| Compound | System | Functional | Switched charge density along c divided by two (P_s) [μC cm⁻²] |
|---|---|---|---|
| wurtzite Al0.67Sc0.33N with Y on 16.7% of the cation sites | (0001) film at -1% biaxial strain, one quasi-random Al24Sc16Y8N48 cell, uniform polarization reversal through the layered hexagonal structure | r²SCAN | 98.6 |